VMoS3Se (Pm), lattice parameters set to HfVS3Se values / rVV10 / density of states within about 0.2 eV of the Fermi level 0.701 states/eV per atom
GaMn4Ge3 (R3) / PBEsol / density of states within about 0.2 eV of the Fermi level 0.818 states/eV per atom / spin polarisation near the Fermi level 15.64 % / largest spin moment on one atom 1.736 μB
Rh2Ta (Immm), lattice parameters set to TaPd2 values / vdW-DF-cx / density of states within about 0.2 eV of the Fermi level 1.155 states/eV per atom / mean Fermi velocity 2.980 10⁵ m/s
Zr3TiC2Pb2 (P3m1) / SOGGA11 / density of states within about 0.2 eV of the Fermi level 0.479 states/eV per atom
Lu4BiSbS4 (P4/mmm), on the lattice of Gd4BiSbS4 / HSE06 / density of states within about 0.2 eV of the Fermi level 0.356 states/eV per atom
Ga2B2N3As (P3m1), at 4 GPa / HSE06 / density of states within about 0.2 eV of the Fermi level 0.183 states/eV per atom
KGaOS (Pmm2), on the lattice of KGaOSe / r²SCAN / density of states within about 0.2 eV of the Fermi level 0.079 states/eV per atom
Pb3Ir4FeLa2 (P-4m2) / optB88-vdW / density of states within about 0.2 eV of the Fermi level 0.773 states/eV per atom / spin polarisation near the Fermi level -28.96 % / largest spin moment on one atom 2.826 μB
AlIn4N3Sb2 (Cm) / r2SCAN+SOC / density of states within about 0.2 eV of the Fermi level 0.139 states/eV per atom
fcc platinum, uniaxial [001] strain of -1.2% / PBEsol / density of states within about 0.2 eV of the Fermi level 1.817 states/eV per atom / mean Fermi velocity 4.222 10⁵ m/s / energy relative to the unstrained cell 0.682 meV/atom / uniaxial stress, positive in tension -1.476 GPa
BiY2C2 (I4/mmm), lattice parameters set to Y2BiO2 values / PBEsol / density of states within about 0.2 eV of the Fermi level 0.753 states/eV per atom
rock-salt TaC (Fm-3m) / rVV10 / density of states within about 0.2 eV of the Fermi level 0.321 states/eV per atom / mean Fermi velocity 9.462 10⁵ m/s
GaTi2 (Cmcm), +3% shear deformation between [001] and [100] / LDA (remark: doubtful: the average over energy may be far from the value at the Fermi level itself, and can even change the other way) / density of states within about 0.2 eV of the Fermi level 1.047 states/eV per atom
B2 PdMn (Pm-3m) / LDA (remark: not the ground state) / density of states within about 0.2 eV of the Fermi level 0.628 states/eV per atom / spin polarisation near the Fermi level -60.36 % / largest spin moment on one atom 3.756 μB; vs measured: PdMn (CuAuI type, P4/mmm): ordered moment 4.4 μB (for Mn, 298 K, neutron diffraction)
AgCu3Zr2Si4 (C222) / PBEsol / density of states within about 0.2 eV of the Fermi level 0.226 states/eV per atom
Mn4NbTi3 (Pmmm) / v2-sregTM / density of states within about 0.2 eV of the Fermi level 0.990 states/eV per atom
Cu3Au-type Ir3V, at 2 GPa / r²SCAN / density of states within about 0.2 eV of the Fermi level 0.477 states/eV per atom / mean Fermi velocity 5.247 10⁵ m/s / shear modulus (Hill average) 242.2 GPa / Young's modulus (Hill average) 592.9 GPa / elastic constant C11 603.2 GPa / elastic constant C12 235.3 GPa
Mn2Fe5Pd3 (P2/m) / r²SCAN / density of states within about 0.2 eV of the Fermi level 0.570 states/eV per atom / spin polarisation near the Fermi level -44.37 % / largest spin moment on one atom 3.363 μB
Mn8N (Fm-3m) / HSE06 (remark: doubtful) / density of states within about 0.2 eV of the Fermi level 0.218 states/eV per atom / spin polarisation near the Fermi level -71.63 % / largest spin moment on one atom 4.110 μB
NiPtFe2N (P4/mmm) / r²SCAN / density of states within about 0.2 eV of the Fermi level 0.546 states/eV per atom / spin polarisation near the Fermi level -65.29 % / shear modulus (Hill average) 69.18 GPa / Young's modulus (Hill average) 187.9 GPa / elastic constant C11 350.6 GPa / elastic constant C12 138.0 GPa
GaAu2Ti (P4/mmm) / WC / density of states within about 0.2 eV of the Fermi level 0.662 states/eV per atom / mean Fermi velocity 4.815 10⁵ m/s / spin polarisation near the Fermi level 1.87 % / largest spin moment on one atom 0.533 μB
AlCuNi (Imma) / PBEsol / density of states within about 0.2 eV of the Fermi level 0.500 states/eV per atom
Cu2AgCl4 (P-42m), at 4 GPa / r2SCAN-L (remark: doubtful: the average over energy may be far from the value at the Fermi level itself, and can even change the other way) / density of states within about 0.2 eV of the Fermi level 1.025 states/eV per atom
CSi4 (I4_1/amd) / HSE06 / density of states within about 0.2 eV of the Fermi level 0.040 states/eV per atom / shear modulus (Hill average) 86.53 GPa / Young's modulus (Hill average) 211.2 GPa / elastic constant C11 238.8 GPa / elastic constant C12 52.13 GPa / elastic constant C13 79.69 GPa